r2SCAN+rVV10 shifted to the HSE06 gap predicts that CdTl<sub>4</sub>I<sub>6</sub> (space group P4/mnc, No. 128) has a calculated onset above band gap of 0.54 eV, an onset of direct absorption at 10 per μm of 3.50 eV, a direct absorption at 589 nm of 0.00 per μm and an efficiency of an ideal solar cell 0.5 μm thick by direct absorption of 2.8 %.

r2SCAN+rVV10 shifted to the HSE06 gap predicts that CdGdCsTe<sub>3</sub> (space group Cmcm, No. 63) has a calculated onset above band gap of 0.25 eV, an onset of direct absorption at 10 per μm of 2.96 eV, a direct absorption at 589 nm of 0.00 per μm and an efficiency of an ideal solar cell 0.5 μm thick by direct absorption of 11.7 %.

r2SCAN+rVV10 shifted to the HSE06 gap gives BaGdAuSe2S (space group Cmcm) a calculated onset above band gap of 0.50 eV, an onset of direct absorption at 10 per μm of 2.98 eV, a direct absorption at 589 nm of 0.00 per μm and an efficiency of an ideal solar cell 0.5 μm thick by direct absorption of 10.6 %.

r2SCAN+rVV10 shifted to the HSE06 gap gives Bi<sub>2</sub>Ba<sub>4</sub>S (space group I4/mmm, No. 139) a calculated onset above band gap of 0.16 eV, an onset of direct absorption at 10 per μm of 1.44 eV, a direct absorption at 589 nm of 31 per μm and an efficiency of an ideal solar cell 0.5 μm thick by direct absorption of 27.9 %.